With Stillinger-Weber (force field), we obtain for orthorhombic Cd$_3$ZnTe$_2$Se$_2$ (Fmm2) a shear sound speed (polycrystalline) of 2.094 km/s and an elastic Debye temperature θ$_D$ of 225.5 K. Calculations on monoclinic GaAl$_7$SrBa (Cm) with MACE-MPA-0 (machine-learned potential) yield a shear sound speed (polycrystalline) of 2.861 km/s and an elastic Debye temperature θ$_D$ of 334.7 K. With PET-OMAD-S (machine-learned potential), we obtain for monoclinic Al$_9$NbTaTi (Cm) a shear sound speed (polycrystalline) of 4.167 km/s and an elastic Debye temperature θ$_D$ of 547.7 K. Calculations on Li4SeSO8 (P-1) with SevenNet-0 (machine-learned potential) yield a shear sound speed (polycrystalline) of 2.541 km/s and an elastic Debye temperature θ$_D$ of 359.6 K. Calculations on monoclinic CsGeBr$_2$Cl (Cm) with PET-OMat-S (machine-learned potential) yield a shear sound speed (polycrystalline) of 1.224 km/s and an elastic Debye temperature θ$_D$ of 121.0 K. With PBEsol, we obtain for orthorhombic VTaMgO$_6$ (Amm2) a shear sound speed (polycrystalline) of 2.171 km/s and an elastic Debye temperature θ$_D$ of 290.9 K. With MACE-MPA-0 (machine-learned potential), we obtain for monoclinic Pb$_2$SiGeO$_8$ (Pm) a shear sound speed (polycrystalline) of 3.130 km/s and an elastic Debye temperature θ$_D$ of 458.4 K. Calculations on cubic In$_4$ZnMgO$_8$ (F$\bar{4}$3m) with AM05 yield a shear sound speed (polycrystalline) of 3.041 km/s and an elastic Debye temperature θ$_D$ of 430.3 K. With SevenNet-l3i5 (machine-learned potential), we obtain for monoclinic SnZrHfGeO$_8$ (Pm) a shear sound speed (polycrystalline) of 3.687 km/s and an elastic Debye temperature θ$_D$ of 534.0 K. With LDA, we obtain for cubic Ti$_4$CN$_3$ (Pm$\bar{3}$m) a shear sound speed (polycrystalline) of 6.479 km/s and an elastic Debye temperature θ$_D$ of 1017 K. Calculations on trigonal Cd$_{12}$S$_9$Te$_2$Se (P31m) with Stillinger-Weber (force field) yield a shear sound speed (polycrystalline) of 2.607 km/s and an elastic Debye temperature θ$_D$ of 289.1 K. With PET-MAD-S 1.6 (machine-learned potential), we obtain for monoclinic GaLiCs$_2$HF$_5$ (Cm) a shear sound speed (polycrystalline) of 1.668 km/s and an elastic Debye temperature θ$_D$ of 216.0 K. Calculations on Co2NiPtSi8 (P2/m) with PET-OMat-S (machine-learned potential) yield a shear sound speed (polycrystalline) of 2.700 km/s and an elastic Debye temperature θ$_D$ of 378.9 K. Calculations on cubic Si$_5$C$_3$ (P$\bar{4}$3m) with PBEsol (remark: doubtful) yield a shear sound speed (polycrystalline) of 6.502 km/s and an elastic Debye temperature θ$_D$ of 921.1 K. Calculations on tetragonal Co$_2$ThSi$_2$ (I4/mmm) with PBEsol yield a shear sound speed (polycrystalline) of 3.068 km/s and an elastic Debye temperature θ$_D$ of 410.6 K. With PET-OMat-S (machine-learned potential), we obtain for trigonal Mo$_2$Nb$_3$Ta (P$\bar{3}$m1) a shear sound speed (polycrystalline) of 1.723 km/s and an elastic Debye temperature θ$_D$ of 225.1 K. With PET-OMat-S (machine-learned potential), we obtain for triclinic Li$_6$Sb$_2$SeS$_5$ (P1) a shear sound speed (polycrystalline) of 2.474 km/s and an elastic Debye temperature θ$_D$ of 292.2 K. Calculations on trigonal Ni$_3$AlBe$_2$ (P$\bar{3}$m1) with SevenNet-0 (machine-learned potential) yield a shear sound speed (polycrystalline) of 2.308 km/s and an elastic Debye temperature θ$_D$ of 361.7 K. With SevenNet-l3i5 (machine-learned potential), we obtain for tetragonal Cu$_4$SrBaO$_4$ (I$\bar{4}$m2) a shear sound speed (polycrystalline) of 2.035 km/s and an elastic Debye temperature θ$_D$ of 269.7 K. Calculations on Ga4P2SbAs (I-4) with GFN1-xTB (tight binding) yield a shear sound speed (polycrystalline) of 2.616 km/s and an elastic Debye temperature θ$_D$ of 300.0 K. With PET-OMat-S (machine-learned potential), we obtain for orthorhombic SnIn$_3$AgCu$_3$ (Pmm2) a shear sound speed (polycrystalline) of 1.584 km/s and an elastic Debye temperature θ$_D$ of 197.7 K. With LDA, we obtain for cubic SnSi$_3$Ge$_4$ (P$\bar{4}$3m) a shear sound speed (polycrystalline) of 3.395 km/s and an elastic Debye temperature θ$_D$ of 398.5 K. Calculations on trigonal Zn$_6$Eu$_3$As$_5$P (P31m) with MACE-MPA-0 (machine-learned potential) yield a shear sound speed (polycrystalline) of 2.216 km/s and an elastic Debye temperature θ$_D$ of 263.5 K. Calculations on monoclinic Sn$_2$Ge$_2$TeSe$_3$ (Cm) with PET-OMat-S (machine-learned potential) yield a shear sound speed (polycrystalline) of 1.615 km/s and an elastic Debye temperature θ$_D$ of 176.7 K. With MACE-MPA-0 (machine-learned potential), we obtain for H2Zn4AsPO10 (P1) a shear sound speed (polycrystalline) of 2.578 km/s and an elastic Debye temperature θ$_D$ of 375.4 K. Calculations on Nb4C4N (Cm) with PET-OMat-S (machine-learned potential) yield a shear sound speed (polycrystalline) of 4.718 km/s and an elastic Debye temperature θ$_D$ of 677.0 K. With MACE-MPA-0 (machine-learned potential), we obtain for Ta3Nb3CN5 (Pm) a shear sound speed (polycrystalline) of 2.966 km/s and an elastic Debye temperature θ$_D$ of 440.0 K. Calculations on Pb4HfZr3S12 (Pm) with PET-OMAD-S+D3(BJ) (machine-learned potential) yield a shear sound speed (polycrystalline) of 2.101 km/s and an elastic Debye temperature θ$_D$ of 249.2 K. Calculations on tetragonal KCs$_5$Te$_2$H$_2$ (I4/mmm) with PBEsol yield a shear sound speed (polycrystalline) of 1.517 km/s and an elastic Debye temperature θ$_D$ of 149.5 K. With PET-OMat-S (machine-learned potential), we obtain for orthorhombic In$_3$AlPAs$_2$Sb (Amm2) a shear sound speed (polycrystalline) of 1.641 km/s and an elastic Debye temperature θ$_D$ of 192.8 K. With SevenNet-l3i5 (machine-learned potential), we obtain for monoclinic Ge$_2$Sn$_3$SiN$_8$ (C2) a shear sound speed (polycrystalline) of 3.203 km/s and an elastic Debye temperature θ$_D$ of 451.5 K. With SevenNet-l3i5 (machine-learned potential), we obtain for orthorhombic Hf$_2$SiGeO$_8$ (C222) a shear sound speed (polycrystalline) of 3.047 km/s and an elastic Debye temperature θ$_D$ of 445.1 K.